Crystal	Symmetry	Method	Mean atomic volume [Å3/atom]
Li3Pd2Sn	No. 70	DFT-r2SCAN	15.3